Relaxed structures from a DFT study of the gas-phase protolysis MoHCp(CO)3 + CH3OH → MoH(CH3O)(CO)3 + CpH

They can include metastable forms and fragments. Learned potentials proposed many of the starting structures.

The products' complex (9 C, 10 H, 1 Mo and 4 O atoms, singlet), relaxed in ωB97X-D3(BJ):
24
pbc="F F F"
Mo -0.398 -0.464 -0.377
C -0.551 -1.027 1.783
H -0.602 -2.061 2.124
C 0.623 -0.222 1.614
H 1.621 -0.597 1.848
C 0.249 1.252 1.696
H 0.274 1.668 2.725
C -1.157 1.093 1.134
H -1.796 1.934 0.859
C -1.672 -0.182 1.477
H -2.718 -0.487 1.49
C 1.232 -1.645 -0.648
O 2.141 -2.315 -0.787
C -1.55 0.669 -1.737
O -2.072 1.351 -2.473
C -1.584 -2.076 -0.501
O -2.244 -3.007 -0.609
H -0.156 -1.049 -1.984
C 1.921 1.049 -1.749
H 1.843 0.394 -2.644
H 2.292 2.031 -2.101
H 2.716 0.615 -1.101
O 0.714 1.206 -1.074
H 0.873 1.869 1.034
